Simulation summary

- bare (001) surface of C54-TiSi2, surface Ti atom (bonded to 7 Si, and to O of the adsorbate; level with the adsorbate-free surface's top heavy atom) beside intact adsorbed HCHO, θ = 0.64 nm⁻²: r²SCAN ΔSCF on r²SCAN+rVV10 geometries (remark: its lab check passed, but had no case like this; the thin slab distorts; the surface is metastable, as it has a lower form) Ti 2p3/2 core-level shift with respect to the substrate line 0.58 eV, initial-state term of ΔEB(Ti 2p3/2) relative to the substrate line 0.92 eV, final-state contribution to the Ti 2p3/2 core-level shift relative to the substrate peak -0.34 eV
- hydroxylated anatase TiO2(001), with 4.7 terminal OH per nm², surface Ti atom (bonded to 5 O and H; 1.7 Å below the adsorbate-free surface's top heavy atom) beside intact adsorbed SiH2Cl2, coverage 0.78 per nm²: HSE06 ΔSCF on r²SCAN+rVV10 geometries (remark: its lab check passed, but had no case like this; the real surface's full reconstruction is left out; partly dissociated, with a bond stretched by over 18%; less sure for a transition metal in a compound) Ti 2p3/2 core-level shift with respect to the substrate line 0.03 eV
- (111)-oriented TiN with one NH on every N site of the next growth layer, surface Ti atom (bonded to 3 N, and to 2 F of the adsorbate; 1.0 Å above the adsorbate-free surface's top heavy atom) beside reacted XeF2 (split into Xe (with no bond to the surface) and 2 × F (on Ti)), θ = 1.08 nm⁻²: RPBE ΔSCF on r²SCAN+rVV10 geometries (remark: its lab check passed, but had no case like this; an idealized termination; other products may be lower) Ti 2p3/2 core-level shift with respect to the substrate line 1.36 eV
- bare CoSi2(111), ending in a Si-Co-Si trilayer, Ti atom (bonded to 4 O, and to Co of the surface) of intact adsorbed Ti(OMe)4, coverage 0.91 per nm²: RPBE ΔSCF on r²SCAN+rVV10 geometries (remark: not checked against measurements; less sure for a transition metal in a compound) core-level Ti 2p3/2 binding-energy shift (relative to Ti bonded to 4 O in gaseous Ti(OMe)4, after adding the adsorbate-free surface's work function) -1.54 eV
- hydroxylated m-HfO2(001) slab with 7.6 bridge-bonded OH per nm² of surface, Ti atom (in C9H21O3Ti; bonded to 3 O, and to 3 O of the surface) of the adsorbed product of the step O-H* + Ti(OiPr)4 → O-Ti(OiPr)3* + iPrOH, θ = 0.95 nm⁻²: PBEsol ΔSCF on r²SCAN+rVV10 geometries (remark: not checked against measurements; the product may have lower forms; less sure for a transition metal in a compound) core-level Ti 2p3/2 binding-energy shift (relative to Ti bonded to 4 O in gaseous Ti(OiPr)4) 0.21 eV